First-principles data

gas-phase metathesis of Ga(C2H5)3 with SiH3N(CH3)2 to form Ga(N(CH3)2)(C2H5)2 and SiH3CH2CH3
functional: PW6B95-D3(BJ)//ωB97X-D3(BJ)
remark: not checked against measurements
ΔrH(298 K): -19.3 kJ mol⁻¹

gas-phase abstraction Sc(Me-amd)Cp2 + OH → Sc(CH3NC(CH2)NCH3)Cp2 + H2O, Me-amd: N,N'-dimethylacetamidinate
functional: r²SCAN-D4//ωB97X-D3(BJ)
remark: the same calculation in ωB97M-V missed its lab check on transition metals' reaction enthalpies
ΔrH(298 K): -99.9 kJ mol⁻¹

gas-phase ligand exchange AlH(CH3CH(CH3)O)(CH3) + SiH4 → AlH2(CH3CH(CH3)O) + SiH3CH3
functional: r²SCAN-D4//ωB97X-D3(BJ)
remark: not checked against measurements
ΔrH(298 K): 8.0 kJ mol⁻¹

the gas-phase ligand exchange GeCl3CH2CH3 + Zn(C2H5)2 → GeCl2(CH2CH3)2 + Zn(C2H5)Cl
functional: r²SCAN-D4//ωB97X-D3(BJ)
remark: not checked against measurements
ΔrH(298 K): -99.1 kJ mol⁻¹

gas-phase oxidative addition Rh(EtCp)(CO) + SiH2Cl2 → RhH(SiHCl2)(EtCp)(CO)
functional: r²SCAN-D4//ωB97X-D3(BJ)
remark: the same calculation in ωB97M-V missed its lab check on transition metals' reaction enthalpies
ΔrH(298 K): -245.6 kJ mol⁻¹

gas-phase oxidative addition TaHCp2 + CH4 → TaH2(CH3)Cp2
functional: PBE0-D3(BJ)//ωB97X-D3(BJ)
remark: the same calculation in ωB97M-V missed its lab check on transition metals' reaction enthalpies; strong spin-orbit coupling is left out
ΔrH(298 K): -33.7 kJ mol⁻¹

protonolysis reaction Sn(CH3O)(CH3)3(g) + CH3OH(g) → Sn(CH3O)2(CH3)2(g) + CH4(g)
functional: PBE0-D3(BJ)//ωB97X-D3(BJ)
ΔrH(298 K): -50.8 kJ mol⁻¹

gas-phase oxidative addition of SiH2Cl2 to the N,N'-dimethylacetamidinate complex Ir(Me-amd)(CO), forming Ir(Me-amd)(SiH2Cl)Cl(CO), Me-amd: N,N'-dimethylacetamidinate
functional: ωB97M-V//ωB97X-D3(BJ)
remark: this method missed its lab check on transition metals' reaction enthalpies
ΔrH(298 K): -206.9 kJ mol⁻¹
ΔGr at 1 bar and 100 °C: -136.9 kJ mol⁻¹
ΔGr at 1 bar and 200 °C: -117.5 kJ mol⁻¹
ΔGr at 1 bar and 300 °C: -98.1 kJ mol⁻¹
ΔGr at 1 bar and 400 °C: -78.9 kJ mol⁻¹

gas-phase ligand exchange Sc(Me-amd)Cp2 + Si2H6 → ScHCp2 + CH3NC(CH3)N(CH3)SiH2SiH3, Me-amd: N,N'-dimethylacetamidinate
functional: r²SCAN-D4//ωB97X-D3(BJ)
remark: not checked against measurements
ΔrH(298 K): 151.7 kJ mol⁻¹

gas-phase reaction Hf(MeCp)2(CH3)2 + cyclo[OSiH2OSiH2] → Hf(OSiH2OSiH2(cyclo[C(CH3)CHCHCHCH]))(MeCp)(CH3)2, second reactant: a molecular model of a siloxane ring of two Si; surface modeled: silica
functional: ωB97M-V//ωB97X-D3(BJ)
remark: not checked against measurements
ΔrH(298 K): -51.1 kJ mol⁻¹
ΔGr at 1 bar and 100 °C: -2.7 kJ mol⁻¹
ΔGr at 1 bar and 200 °C: 12.4 kJ mol⁻¹
ΔGr at 1 bar and 300 °C: 27.6 kJ mol⁻¹
ΔGr at 1 bar and 400 °C: 43.0 kJ mol⁻¹

the gas-phase protolysis MoCl5 + CH3CH2OH → Mo(CH3CH2O)Cl4 + HCl
functional: PBE0-D3(BJ)//ωB97X-D3(BJ)
remark: the same calculation in ωB97M-V missed its lab check on transition metals' reaction enthalpies
ΔrH(298 K): -45.6 kJ mol⁻¹

protonolysis reaction GaH(CH3)2(g) + H2(g) → GaH2(CH3)(g) + CH4(g)
functional: PBE0-D3(BJ)//ωB97X-D3(BJ)
ΔrH(298 K): -25.7 kJ mol⁻¹

the gas-phase protolysis SiH(CH3)2(NH2) + NH3 → SiH(CH3)(NH2)2 + CH4
functional: ωB97M-V//ωB97X-D3(BJ)
ΔrH(298 K): -66.1 kJ mol⁻¹
ΔGr at 1 bar and 100 °C: -64.4 kJ mol⁻¹
ΔGr at 1 bar and 200 °C: -64.1 kJ mol⁻¹
ΔGr at 1 bar and 300 °C: -63.7 kJ mol⁻¹
ΔGr at 1 bar and 400 °C: -63.4 kJ mol⁻¹

gas-phase reaction HfCp2Cl2 + Si(OH)(NH2)3 → Hf(OSi(NH2)3)CpCl2 + CpH, second reactant: a molecular model of a silanol on nitride; surface modeled: silicon nitride
functional: PW6B95-D3(BJ)//ωB97X-D3(BJ)
remark: not checked against measurements; the new group bends back onto the metal, which a surface may not allow
ΔrH(298 K): -26.0 kJ mol⁻¹

gas-phase ligand exchange TiCpCl3 + AlH3 → TiHCl3 + AlH2Cp
functional: r²SCAN-D4//ωB97X-D3(BJ)
remark: not checked against measurements
ΔrH(298 K): 107.1 kJ mol⁻¹

RuOF4 + SiH4 → RuH(SiH3O)F4 (addition, gas phase)
functional: ωB97M-V//ωB97X-D3(BJ)
remark: not checked against measurements; spin-contaminated; a species has a lower, rearranged form
ΔrH(298 K): 18.1 kJ mol⁻¹
ΔGr at 1 bar and 100 °C: 52.3 kJ mol⁻¹
ΔGr at 1 bar and 200 °C: 61.9 kJ mol⁻¹
ΔGr at 1 bar and 300 °C: 71.3 kJ mol⁻¹
ΔGr at 1 bar and 400 °C: 80.5 kJ mol⁻¹

protonolysis reaction SiH2I2(g) + CH3C(O)OH(g) → SiHI2OC(CH3)(O)(g) + H2(g)
functional: r²SCAN-D4//ωB97X-D3(BJ)
ΔrH(298 K): -76.9 kJ mol⁻¹

formation of GeH2ClSiHCl2 from SiHCl3 and GeH2 via gas-phase insertion
functional: ωB97M-V//ωB97X-D3(BJ)
ΔrH(298 K): -134.3 kJ mol⁻¹
ΔGr at 1 bar and 100 °C: -81.5 kJ mol⁻¹
ΔGr at 1 bar and 200 °C: -66.6 kJ mol⁻¹
ΔGr at 1 bar and 300 °C: -51.7 kJ mol⁻¹
ΔGr at 1 bar and 400 °C: -36.8 kJ mol⁻¹

metathesis reaction MoF5 + SiH2Cl2 → MoHF4 + SiHCl2F in the gas phase
functional: PW6B95-D3(BJ)//ωB97X-D3(BJ)
remark: not checked against measurements
ΔrH(298 K): -54.0 kJ mol⁻¹

gas-phase oxidative addition of CH4 to Ru(CH2CHCHCH2)(CO)2 to form RuH(CH2CHCHCH2)(CH3)(CO)2
functional: CCSD(T)//ωB97X-D3(BJ)
remark: the same calculation in ωB97M-V missed its lab check on transition metals' reaction enthalpies; a species has a lower, rearranged form; the path may end in a higher isomer of the product
ΔrH(298 K): 26.0 kJ mol⁻¹

metathesis reaction InCl3 + In(CH3)3 → In(CH3)Cl2 + In(CH3)2Cl in the gas phase
functional: PW6B95-D3(BJ)//ωB97X-D3(BJ)
remark: not checked against measurements
ΔrH(298 K): -64.1 kJ mol⁻¹

homogeneous gas reaction SiH(CH3)3 + Br → Si(CH3)3 + HBr (abstraction by Br)
functional: r²SCAN-D4//ωB97X-D3(BJ)
ΔrH(298 K): 12.1 kJ mol⁻¹

metathesis reaction Ti(CH3)Cl3 + SiH(CH3)3 → TiH(CH3)Cl2 + SiCl(CH3)3 in the gas phase
functional: r²SCAN-D4//ωB97X-D3(BJ)
remark: not checked against measurements
ΔrH(298 K): 86.4 kJ mol⁻¹

gas-phase reaction MoCp2 + cyclo[NHSiH2NHSiH2] → MoH(cyclo[NSiH2NHSiH2])Cp2, second reactant: a molecular model of a silazane ring of two Si; surface modeled: silicon nitride
functional: ωB97M-V//ωB97X-D3(BJ)
remark: not checked against measurements; a structure keeps a stray imaginary mode
ΔrH(298 K): -79.0 kJ mol⁻¹
ΔGr at 1 bar and 100 °C: -9.0 kJ mol⁻¹
ΔGr at 1 bar and 200 °C: 10.4 kJ mol⁻¹
ΔGr at 1 bar and 300 °C: 29.7 kJ mol⁻¹
ΔGr at 1 bar and 400 °C: 48.9 kJ mol⁻¹